DFT results

We ran SevenNet-0 (machine-learned potential) on a (010) slab of B₂NAs (Cm, No. 8) (5.6 Å film) and found that its surface energy is 0.21 J/m². When OsRuP₄ (P2₁/c, No. 14) is calculated with PBE, the calculated band gap is 0.67 eV.